First-principles data

| Crystal | Symmetry | System | Functional | Result | observed |
|---|---|---|---|---|---|
| C6H11NO2 | Pna21 | at 6 GPa | MACE-MPA-0+D3(BJ) (machine-learned potential) | V/N 7.1 A^3/atom | - |
| Ba2AlO4 | I4/mmm, #139 | - | PBEsol | V/N 14.3 A^3/atom | - |
| MoW3S7Se | P3m1 | - | r²SCAN+D3(BJ) | ρ 7.214 g/cm^3; mean nearest-neighbor separation 2.415 Å; a 3.185 Å; unit-cell edge length c 24.92 Å; ⟨dNN⟩ (Mo site, 6-fold coordination) 2.404 Å | - |
| Sm2ZnSi | P4/mmm, #123 | - | HSE06 | spin polarization near the Fermi level 50.04 %; highest spin magnetic moment among all atomic sites 5.859 μ_B | - |
| SrBi2S4 | R-3m, #166 | R-3m ordered phase, 20% dissimilar pairs | r²SCAN+D3(BJ) | ρ 5.777 g/cm^3; mean nearest-neighbor separation 2.793 Å; a 4.141 Å; unit-cell edge length c 73.63 Å | - |
| C4H9P7 | P21/m | - | revPBE0 | computed smallest direct gap 3.045 eV | - |
| HfW2Sn | P2_1/m, #11 | - | PBEsol | ⟨dNN⟩ (W site, 14-fold coordination) 2.990 Å | - |
| BaLaTi2N5 | P4/mmm, #123 | under uniaxial strain of +1.5% in the [001] direction, other dimensions fixed | r2SCAN | density of states N(E) averaged over approximately EF ± 0.2 eV 0.574 states/eV per atom; strain-induced change in total energy 2.119 meV/atom; uniaxial stress (tension positive) 3.460 GPa | - |
| MgHf2Ni4Al | P312 | - | PBEsol | computed band gap 0.00 eV | - |
| RbCd4P2Sb | R-3m, #166 | - | PET-OMat-S (machine-learned potential) | elastic stiffness c44 12.92 GPa; Poisson's ratio (Voigt–Reuss–Hill average) 0.282; longitudinal acoustic velocity (polycrystalline average) 3.249 km/s; polycrystalline transverse sound velocity 1.790 km/s; elastic-constant Debye temperature TD 194.5 K | - |
| Cs3SO4H | P-43m, #215 | - | r²SCAN+rVV10 | heat of formation -1.68 eV/atom | - |
| Cr3C2 | Pnma | at 1.5 GPa | HSE06 | computed band gap 0.00 eV | Cr3C2 (Pnma) at ambient pressure: band gap = 0 eV (metallic, no gap) |